Relaxed structures from a DFT study of interstitial Ti at the perfect screw dislocation in Ge (Fd-3m)

They can include metastable forms and reference structures, such as a clean host or a free molecule. Learned potentials proposed many of the starting structures, and made any amorphous part.

The defect in the dipole's cell (Ge576Ti, charge +1), relaxed in r2SCAN:
577
Lattice="21.2816 -19.7002 2.0054 20.7081 19.7002 -2.014 0 0 16.0607" pbc="T T T"
Ge 30.174 10.238 -1.016
Ge 27.844 9.451 -0.797
Ge 13.879 9.351 -0.704
Ge 25.522 6.19 -0.583
Ge 13.868 6.895 -0.649
Ge 16.194 10.199 -0.571
Ge 23.172 10.293 -0.579
Ge 25.489 13.591 -0.615
Ge 18.548 6.142 -0.492
Ge 20.862 6.987 -0.489
Ge 20.856 9.448 -0.526
Ge 16.198 12.659 -0.528
Ge 23.167 12.754 -0.517
Ge 18.51 13.508 -0.46
Ge 18.575 3.683 -0.351
Ge 18.502 15.966 -0.305
Ge 20.8 16.826 -0.298
Ge 14.179 -0.475 0.044
Ge 16.434 0.381 -0.041
Ge 40.83 0.41 0.009
Ge 20.728 19.282 -0.045
Ge 5.838 0.475 0.086
Ge 30.063 0.539 0.302
Ge 25.75 -3.662 0.395
Ge 14.105 -2.94 0.37
Ge 5.715 2.924 0.377
Ge 36.079 3.628 0.403
Ge 33.767 2.762 0.526
Ge 28.071 -2.822 0.55
Ge 8.046 3.675 0.633
Ge 11.823 -6.302 0.744
Ge 11.829 -3.88 0.664
Ge 8.045 6.155 0.739
Ge 30.469 -6.977 0.896
Ge 31.352 6.965 0.865
Ge 31.358 9.427 0.944
Ge 30.466 -9.442 0.968
Ge 10.358 9.427 1.031
Ge 9.471 -6.998 1.077
Ge 10.358 6.957 1.104
Ge 32.799 -6.215 1.248
Ge 28.987 3.846 1.247
Ge 28.998 6.268 1.189
Ge 12.7 10.182 1.258
Ge 26.68 10.283 1.26
Ge 26.677 12.753 1.334
Ge 32.814 -3.754 1.352
Ge 7.065 -2.774 1.438
Ge 12.748 2.798 1.407
Ge 15.05 6.105 1.406
Ge 24.349 7.025 1.427
Ge 24.348 9.481 1.406
Ge 22.035 6.176 1.523
Ge 17.369 6.941 1.494
Ge 17.366 9.4 1.451
Ge 19.682 10.244 1.486
Ge 19.674 12.703 1.54
Ge 15.02 13.475 1.468
Ge 21.987 13.548 1.52
Ge 4.752 -3.64 1.563
Ge 35.129 -2.945 1.616
Ge 26.701 2.928 1.556
Ge 15.066 3.643 1.552
Ge 10.749 -0.569 1.673
Ge 19.748 2.863 1.689
Ge 22.053 3.715 1.655
Ge 21.962 16.006 1.677
Ge 35.05 -0.492 1.909
Ge 26.622 0.464 1.878
Ge 17.517 -0.451 2.03
Ge 24.363 -0.39 1.978
Ge 2.299 0.442 1.993
Ge 12.965 0.369 1.963
Ge 19.81 0.408 1.972
Ge 37.35 0.375 2.004
Ge 6.973 -0.339 2.117
Ge 20.048 -16.834 2.278
Ge 22.351 -15.98 2.3
Ge 22.227 -3.694 2.292
Ge 17.581 -2.91 2.269
Ge 24.531 -2.837 2.325
Ge 22.325 -13.521 2.438
Ge 19.953 -6.998 2.44
Ge 22.267 -6.153 2.449
Ge 15.277 -3.756 2.379
Ge 37.27 2.826 2.357
Ge 4.547 3.746 2.392
Ge 17.66 -12.763 2.479
Ge 24.638 -12.68 2.515
Ge 17.649 -10.301 2.531
Ge 24.635 -10.219 2.549
Ge 19.966 -9.459 2.487
Ge 15.297 -6.214 2.524
Ge 15.341 -13.605 2.57
Ge 26.955 -6.918 2.624
Ge 10.622 -2.895 2.612
Ge 32.555 3.648 2.646
Ge 12.985 -9.5 2.734
Ge 26.952 -9.377 2.692
Ge 12.985 -7.049 2.74
Ge 29.301 -3.653 2.691
Ge 29.291 -6.124 2.834
Ge 9.199 3.01 2.766
Ge 32.548 6.116 2.796
Ge 30.09 0.598 2.91
Ge 9.102 0.599 3.05
Ge 30.177 10.267 3.008
Ge 8.3 -6.134 3.156
Ge 30.202 3.009 3.171
Ge 11.548 6.116 3.179
Ge 33.99 -7.068 3.265
Ge 8.315 -3.658 3.281
Ge 31.63 -2.949 3.341
Ge 11.55 3.644 3.319
Ge 27.839 7.035 3.25
Ge 13.867 9.399 3.318
Ge 27.843 9.489 3.252
Ge 25.512 6.232 3.429
Ge 13.872 6.932 3.374
Ge 16.192 10.212 3.444
Ge 23.175 10.278 3.438
Ge 25.491 13.57 3.39
Ge 25.514 3.784 3.534
Ge 18.545 6.132 3.523
Ge 20.861 6.978 3.525
Ge 20.857 9.438 3.488
Ge 16.186 12.672 3.487
Ge 23.17 12.739 3.496
Ge 36.288 -3.768 3.621
Ge 3.554 -2.837 3.637
Ge 16.257 2.818 3.616
Ge 18.5 13.517 3.556
Ge 38.596 -2.913 3.716
Ge 23.22 2.91 3.682
Ge 18.568 3.672 3.662
Ge 18.473 15.977 3.706
Ge 20.779 16.829 3.717
Ge 27.952 -0.315 3.828
Ge 38.559 -0.454 3.959
Ge 3.383 -0.392 3.993
Ge 20.978 -0.413 4.001
Ge 16.296 0.372 3.989
Ge 33.999 0.371 4.008
Ge 40.853 0.405 4.004
Ge 23.253 0.455 3.958
Ge 20.7 19.283 4.005
Ge 13.979 -0.489 4.099
Ge 5.639 0.462 4.069
Ge 31.792 -0.623 4.171
Ge 23.526 -16.803 4.282
Ge 18.871 -16.023 4.321
Ge 18.746 -3.729 4.292
Ge 21.044 -2.869 4.257
Ge 18.787 -6.188 4.441
Ge 25.731 -3.63 4.4
Ge 14.107 -2.938 4.387
Ge 5.714 2.926 4.396
Ge 36.079 3.646 4.425
Ge 18.839 -13.562 4.466
Ge 25.81 -13.496 4.527
Ge 21.154 -12.716 4.456
Ge 21.144 -10.254 4.498
Ge 23.462 -9.41 4.54
Ge 16.473 -7.028 4.519
Ge 23.452 -6.946 4.484
Ge 28.04 -2.74 4.513
Ge 14.17 -12.785 4.624
Ge 16.48 -9.488 4.554
Ge 25.772 -6.098 4.582
Ge 11.776 -3.689 4.643
Ge 33.761 2.802 4.552
Ge 28.13 -12.68 4.703
Ge 14.166 -10.33 4.692
Ge 28.129 -10.222 4.718
Ge 11.78 -6.168 4.747
Ge 7.992 3.864 4.689
Ge 8.002 6.285 4.77
Ge 30.45 -6.964 4.929
Ge 31.36 6.961 4.87
Ge 30.454 -9.432 4.987
Ge 10.366 9.434 5.041
Ge 31.358 9.424 4.953
Ge 9.467 -6.968 5.105
Ge 10.357 6.972 5.108
Ge 29.035 6.187 5.207
Ge 32.815 -6.314 5.259
Ge 32.851 -3.891 5.308
Ge 29.027 3.726 5.262
Ge 12.693 10.219 5.301
Ge 26.664 10.305 5.293
Ge 7.079 -2.817 5.42
Ge 15.049 6.09 5.416
Ge 24.345 9.475 5.432
Ge 26.662 12.763 5.364
Ge 12.76 2.76 5.453
Ge 26.684 3.005 5.537
Ge 22.031 6.177 5.542
Ge 17.369 6.936 5.509
Ge 24.346 7.017 5.458
Ge 17.366 9.399 5.463
Ge 19.684 10.242 5.498
Ge 19.679 12.704 5.547
Ge 15.018 13.488 5.491
Ge 21.995 13.551 5.53
Ge 4.764 -3.667 5.566
Ge 35.124 -2.937 5.634
Ge 15.075 3.622 5.57
Ge 9.07 0.553 5.692
Ge 19.745 2.863 5.703
Ge 22.05 3.719 5.674
Ge 21.967 16.012 5.681
Ge 26.751 0.58 5.764
Ge 35.187 -0.477 5.943
Ge 17.527 -0.455 5.997
Ge 6.857 -0.388 5.982
Ge 24.47 -0.354 5.968
Ge 19.808 0.407 5.962
Ge 37.448 0.375 6.019
Ge 12.846 0.325 6.129
Ge 2.292 0.439 6.064
Ge 20.053 -16.84 6.291
Ge 22.357 -15.989 6.312
Ge 22.213 -3.678 6.298
Ge 17.58 -2.909 6.28
Ge 24.51 -2.808 6.319
Ge 15.277 -3.759 6.4
Ge 37.281 2.82 6.364
Ge 4.543 3.746 6.405
Ge 22.331 -13.527 6.452
Ge 17.662 -12.752 6.497
Ge 24.645 -12.683 6.531
Ge 17.653 -10.291 6.549
Ge 19.971 -9.449 6.506
Ge 19.96 -6.988 6.461
Ge 15.299 -6.217 6.531
Ge 22.276 -6.139 6.467
Ge 15.344 -13.592 6.596
Ge 24.636 -10.222 6.564
Ge 26.948 -6.937 6.632
Ge 29.224 -3.616 6.643
Ge 9.2 2.877 6.634
Ge 12.981 -9.494 6.718
Ge 26.962 -9.406 6.702
Ge 12.978 -7.034 6.704
Ge 31.721 -0.572 6.749
Ge 32.54 3.656 6.68
Ge 10.626 -3.022 6.777
Ge 32.531 6.125 6.817
Ge 29.261 -6.1 6.871
Ge 30.175 10.244 7.024
Ge 10.719 -0.613 7.065
Ge 8.28 -6.13 7.186
Ge 31.617 -3.009 7.22
Ge 11.529 6.111 7.184
Ge 27.841 7.011 7.246
Ge 33.975 -7.019 7.336
Ge 8.277 -3.66 7.333
Ge 30.201 2.979 7.272
Ge 11.51 3.637 7.301
Ge 13.875 9.364 7.318
Ge 27.842 9.466 7.253
Ge 13.866 6.905 7.376
Ge 25.492 13.587 7.42
Ge 18.552 6.14 7.54
Ge 25.518 6.202 7.455
Ge 20.866 6.984 7.546
Ge 20.859 9.445 7.506
Ge 16.191 10.208 7.455
Ge 23.177 10.287 7.458
Ge 16.193 12.67 7.497
Ge 23.171 12.749 7.516
Ge 36.276 -3.756 7.644
Ge 3.572 -2.842 7.637
Ge 16.276 2.826 7.641
Ge 25.528 3.747 7.584
Ge 18.507 13.511 7.565
Ge 38.582 -2.905 7.74
Ge 23.22 2.902 7.696
Ge 18.581 3.681 7.683
Ge 18.485 15.97 7.709
Ge 20.788 16.826 7.722
Ge 27.738 -0.254 7.846
Ge 33.813 0.322 7.862
Ge 23.27 0.446 7.949
Ge 38.52 -0.451 8.027
Ge 3.525 -0.392 8.013
Ge 20.972 -0.413 8.002
Ge 16.44 0.379 7.995
Ge 40.806 0.408 8.045
Ge 30.055 0.657 8.028
Ge 20.719 19.282 7.983
Ge 14.184 -0.474 8.078
Ge 5.841 0.474 8.118
Ge 23.518 -16.802 8.309
Ge 18.876 -16.019 8.331
Ge 18.75 -3.722 8.311
Ge 21.054 -2.868 8.283
Ge 25.64 -3.646 8.391
Ge 14.111 -2.939 8.405
Ge 27.857 -2.636 8.442
Ge 5.716 2.924 8.408
Ge 36.068 3.617 8.425
Ge 18.844 -13.56 8.478
Ge 21.158 -12.714 8.467
Ge 21.149 -10.252 8.512
Ge 16.465 -7.027 8.536
Ge 23.458 -6.942 8.504
Ge 18.78 -6.183 8.457
Ge 33.748 2.752 8.545
Ge 25.813 -13.494 8.551
Ge 14.155 -12.769 8.642
Ge 16.475 -9.487 8.571
Ge 23.467 -9.406 8.556
Ge 25.787 -6.11 8.604
Ge 14.149 -10.303 8.705
Ge 11.833 -3.878 8.699
Ge 8.047 3.676 8.663
Ge 28.125 -12.657 8.768
Ge 28.131 -10.201 8.763
Ge 11.825 -6.299 8.778
Ge 8.047 6.157 8.768
Ge 30.456 -6.962 8.939
Ge 31.354 6.952 8.904
Ge 30.467 -9.431 8.996
Ti 30.112 -1.698 9.025
Ge 31.358 9.417 8.979
Ge 9.473 -6.993 9.113
Ge 10.362 6.956 9.129
Ge 10.364 9.424 9.054
Ge 29.008 6.231 9.236
Ge 32.759 -6.131 9.281
Ge 28.997 3.796 9.308
Ge 12.698 10.205 9.273
Ge 26.68 10.281 9.31
Ge 12.749 2.8 9.436
Ge 15.05 6.105 9.429
Ge 24.35 9.473 9.448
Ge 26.677 12.752 9.375
Ge 32.762 -3.635 9.477
Ge 7.067 -2.775 9.469
Ge 17.369 6.943 9.521
Ge 24.355 7.013 9.478
Ge 17.364 9.403 9.477
Ge 19.68 10.245 9.514
Ge 15.02 13.493 9.491
Ge 21.986 13.548 9.547
Ge 4.754 -3.643 9.594
Ge 26.696 2.922 9.593
Ge 15.067 3.643 9.579
Ge 22.038 6.172 9.56
Ge 19.673 12.704 9.565
Ge 35.11 -2.913 9.656
Ge 10.751 -0.568 9.707
Ge 19.755 2.861 9.724
Ge 22.061 3.711 9.696
Ge 21.956 16.006 9.698
Ge 34.934 -0.471 9.937
Ge 26.67 0.464 9.931
Ge 24.396 -0.374 10.008
Ge 2.293 0.442 10.021
Ge 12.966 0.371 9.993
Ge 19.831 0.405 10.007
Ge 37.271 0.379 10.03
Ge 17.531 -0.452 10.063
Ge 6.976 -0.339 10.148
Ge 20.041 -16.835 10.311
Ge 22.347 -15.979 10.331
Ge 22.23 -3.69 10.327
Ge 17.589 -2.911 10.307
Ge 15.282 -3.756 10.414
Ge 24.532 -2.823 10.385
Ge 37.249 2.827 10.39
Ge 4.545 3.746 10.42
Ge 22.326 -13.518 10.469
Ge 17.653 -12.768 10.509
Ge 24.641 -12.672 10.545
Ge 19.965 -9.46 10.519
Ge 19.954 -6.998 10.471
Ge 22.268 -6.15 10.485
Ge 15.332 -13.614 10.598
Ge 17.646 -10.305 10.561
Ge 24.646 -10.207 10.58
Ge 15.297 -6.216 10.556
Ge 10.622 -2.895 10.645
Ge 26.966 -9.354 10.722
Ge 26.989 -6.887 10.672
Ge 32.518 3.563 10.677
Ge 12.984 -9.506 10.766
Ge 12.985 -7.053 10.772
Ge 29.52 -3.65 10.8
Ge 9.199 3.011 10.795
Ge 32.528 6.05 10.825
Ge 29.344 -6.105 10.907
Ge 30.078 0.243 11.02
Ge 30.176 10.253 11.043
Ge 9.103 0.6 11.081
Ge 8.3 -6.135 11.191
Ge 30.192 2.737 11.151
Ge 11.548 6.116 11.207
Ge 33.987 -7.036 11.28
Ge 8.314 -3.659 11.314
Ge 11.55 3.645 11.348
Ge 27.851 6.993 11.3
Ge 13.869 9.398 11.332
Ge 27.848 9.459 11.292
Ge 13.872 6.932 11.393
Ge 25.485 13.575 11.422
Ge 25.521 6.195 11.479
Ge 20.853 9.438 11.519
Ge 16.192 10.216 11.468
Ge 23.171 10.279 11.47
Ge 16.189 12.675 11.509
Ge 23.166 12.74 11.527
Ge 31.703 -2.911 11.643
Ge 16.257 2.819 11.645
Ge 25.535 3.737 11.604
Ge 18.543 6.133 11.552
Ge 20.859 6.978 11.557
Ge 18.502 13.519 11.581
Ge 36.296 -3.749 11.651
Ge 38.601 -2.904 11.738
Ge 3.549 -2.837 11.661
Ge 23.228 2.897 11.726
Ge 18.569 3.671 11.693
Ge 18.483 15.98 11.727
Ge 20.785 16.831 11.741
Ge 3.382 -0.391 12.017
Ge 21 -0.419 12.04
Ge 27.909 -0.393 11.956
Ge 38.527 -0.446 11.976
Ge 16.299 0.371 12.017
Ge 23.284 0.441 12.007
Ge 40.832 0.407 12.024
Ge 20.699 19.286 12.021
Ge 13.981 -0.489 12.128
Ge 33.928 0.354 12.104
Ge 5.638 0.462 12.096
Ge 23.523 -16.804 12.311
Ge 18.757 -3.733 12.33
Ge 21.063 -2.876 12.305
Ge 18.857 -16.028 12.351
Ge 25.764 -3.66 12.435
Ge 14.106 -2.939 12.418
Ge 5.712 2.926 12.424
Ge 18.832 -13.567 12.495
Ge 21.148 -12.722 12.485
Ge 21.14 -10.261 12.528
Ge 16.469 -7.038 12.55
Ge 23.448 -6.96 12.517
Ge 18.784 -6.193 12.473
Ge 36.061 3.642 12.463
Ge 25.811 -13.496 12.555
Ge 16.471 -9.501 12.585
Ge 23.458 -9.42 12.571
Ge 25.763 -6.118 12.621
Ge 28.086 -2.826 12.556
Ge 31.74 -0.582 12.576
Ge 33.746 2.787 12.606
Ge 14.149 -12.818 12.656
Ge 28.131 -12.679 12.73
Ge 14.155 -10.355 12.722
Ge 28.138 -10.22 12.748
Ge 11.775 -3.693 12.674
Ge 7.99 3.862 12.717
Ge 11.779 -6.173 12.779
Ge 8.002 6.283 12.799
Ge 31.353 6.916 12.898
Ge 30.472 -9.455 13.021
Ge 30.488 -7 12.963
Ge 31.353 9.39 12.982
Ge 9.466 -6.978 13.138
Ge 10.358 6.961 13.143
Ge 10.374 9.419 13.078
Ge 29.05 6.07 13.232
Ge 32.848 -6.321 13.3
Ge 29.065 3.564 13.286
Ge 12.708 10.184 13.33
Ge 26.662 10.303 13.316
Ge 7.074 -2.816 13.45
Ge 15.046 6.093 13.442
Ge 26.659 12.762 13.391
Ge 32.977 -3.914 13.478
Ge 12.756 2.762 13.483
Ge 17.365 6.937 13.537
Ge 24.345 7.011 13.488
Ge 17.362 9.4 13.49
Ge 24.343 9.472 13.461
Ge 19.68 10.245 13.527
Ge 15.034 13.476 13.524
Ge 4.757 -3.663 13.595
Ge 26.71 2.892 13.608
Ge 15.072 3.625 13.597
Ge 22.03 6.174 13.573
Ge 19.676 12.707 13.577
Ge 21.991 13.555 13.559
Ge 35.203 -2.934 13.706
Ge 9.067 0.553 13.721
Ge 19.744 2.861 13.735
Ge 22.049 3.715 13.707
Ge 21.965 16.015 13.711
Ge 26.768 0.444 13.94
Ge 17.527 -0.456 14.025
Ge 35.201 -0.468 13.994
Ge 6.853 -0.387 14.011
Ge 24.465 -0.396 14.041
Ge 19.809 0.403 13.99
Ge 2.29 0.44 14.086
Ge 37.455 0.381 14.057
Ge 12.843 0.326 14.157
Ge 20.046 -16.839 14.319
Ge 22.352 -15.991 14.34
Ge 22.249 -3.691 14.342
Ge 17.579 -2.913 14.311
Ge 15.275 -3.764 14.43
Ge 24.563 -2.844 14.381
Ge 37.281 2.824 14.396
Ge 4.542 3.744 14.433
Ge 22.328 -13.531 14.481
Ge 17.656 -12.757 14.528
Ge 19.967 -9.455 14.535
Ge 19.957 -6.995 14.491
Ge 22.272 -6.151 14.499
Ge 15.339 -13.6 14.629
Ge 24.643 -12.688 14.56
Ge 17.649 -10.297 14.579
Ge 24.635 -10.229 14.593
Ge 15.295 -6.224 14.561
Ge 12.974 -9.512 14.747
Ge 26.961 -9.414 14.731
Ge 12.974 -7.048 14.734
Ge 26.956 -6.949 14.666
Ge 29.281 -3.669 14.709
Ge 9.198 2.877 14.664
Ge 32.508 3.621 14.733
Ge 10.621 -3.023 14.805
Ge 29.284 -6.135 14.878
Ge 32.525 6.097 14.853
Ge 10.717 -0.614 15.092
Ge 31.786 -0.642 15.131
Ge 8.278 -6.131 15.214
Ge 11.528 6.108 15.22
Ge 27.846 6.991 15.241
Ge 31.643 -3.057 15.318
Ge 11.508 3.635 15.335
Ge 34.005 -7.068 15.359
Ge 8.273 -3.661 15.361
Ge 30.192 2.844 15.367
Ge 25.534 3.732 15.604
Ge 36.343 -3.769 15.693
Ge 3.569 -2.838 15.668
Ge 16.271 2.829 15.67
Ge 23.222 2.893 15.727
Ge 38.628 -2.908 15.781
Ge 38.556 -0.454 16.047
Ge 3.521 -0.389 16.04
Ge 20.953 -0.42 16.037
Ge 27.847 -0.398 16.042
Ge 33.901 0.322 15.978
Ge 23.245 0.435 15.983
Ge 23.518 -16.802 16.336
Ge 18.75 -3.727 16.339
Ge 21.056 -2.876 16.308
Ge 18.875 -16.017 16.363
Ge 18.843 -13.56 16.507
Ge 21.156 -12.718 16.496
Ge 21.145 -10.259 16.541
Ge 23.452 -6.958 16.531
Ge 18.776 -6.188 16.486
Ge 25.811 -13.498 16.58
Ge 16.471 -9.493 16.601
Ge 23.461 -9.418 16.584
Ge 16.461 -7.032 16.567
Ge 25.771 -6.123 16.626
Ge 14.148 -12.782 16.675
Ge 14.144 -10.313 16.736
Ge 28.123 -12.663 16.798
Ge 28.128 -10.21 16.793
